Simulation summary

a-InGaZnO4 obtained at a quenching rate of 270 K ps⁻¹, In atom (bonded to 5 O at 2.04 to 2.22 Å), defect-free quenched configuration #1
functional: HSE06 on r²SCAN geometries
remark: such values missed their lab check, which had only other elements; a learned potential made the glass
C_Q(¹¹⁵In): -225 MHz